Computed values

Task: estimate the GGA-PBEsol result for CoPdNiSi$_{6}$ (Imm2, no. 44) (uniaxial ε_[010] = +1.6%, ε$_{⊥}$ = 0).
Answer: D(E) averaged from about 0.2 eV below to about 0.2 eV above E$_{F}$ 0.194 states/eV per atom, E$_{strain}$ 2.165 meV/atom and tension-positive uniaxial stress 3.188 GPa

Task: estimate the GGA-PBEsol result for BaTeSe (Fmmm) (-1% biaxial strain in the (010) plane).
Answer: E$_{strain}$ 2.293 meV/atom and avg. in-plane stress (+ = tension) -0.943 GPa